Simulation summary

Task: estimate the r2SCAN+U result for monoclinic As2 Fe1 O7 (space group No. 5).
Answer: crystallographic density D$_x$ 4.31 g/cm³, formation energy ΔE$_{cp}$ relative to the most competing phases 117 meV atom⁻¹ and DOS at the Fermi level 0.18 per eV per atom

Task: estimate the r2SCAN+rVV10 result for tetragonal rubidium tetrabromopalladate (space group No. 123).
Answer: crystallographic density D$_x$ 3.94 g/cm³, formation energy ΔE$_{cp}$ relative to the most competing phases -3 meV atom⁻¹ and E$_{coh}$ 3.05 eV/atom

Q: What does DFT-r2SCAN give for tetragonal Al1 Cu1 Pt2 (space group No. 139)?
A: The crystallographic density D$_x$ is 14.50 g/cm³, the formation energy ΔE$_{cp}$ relative to the most competing phases is -51 meV atom⁻¹, the E$_{coh}$ is 5.47 eV/atom and the DOS at the Fermi level is 0.23 per eV per atom.

Task: estimate the r2SCAN+rVV10 result for monoclinic diiodine trioxide (space group No. 5).
Answer: crystallographic density D$_x$ 5.01 g/cm³ and E$_{coh}$ 2.31 eV/atom

Task: estimate the DFT-r2SCAN result for orthorhombic Ir1 Ni2 W1 (space group No. 59).
Answer: crystallographic density D$_x$ 16.18 g/cm³, formation energy ΔE$_{cp}$ relative to the most competing phases 21 meV atom⁻¹, E$_{coh}$ 6.25 eV/atom and DOS at the Fermi level 0.75 per eV per atom

Q: What does r2SCAN+U give for monoclinic Al1 Co1 Li1 O4 (space group No. 15)?
A: The crystallographic density D$_x$ is 4.12 g/cm³ and the formation energy ΔE$_{cp}$ relative to the most competing phases is 37 meV atom⁻¹.

Task: estimate the r2SCAN+U result for Li3Co2O5 (space group P-1).
Answer: crystallographic density D$_x$ 4.57 g/cm³ and formation energy ΔE$_{cp}$ relative to the most competing phases 35 meV atom⁻¹

Task: estimate the DFT-r2SCAN result for tetragonal Nd1 Si2 Tc2 (space group No. 139).
Answer: crystallographic density D$_x$ 7.39 g/cm³ and DOS at the Fermi level 0.819 per eV per atom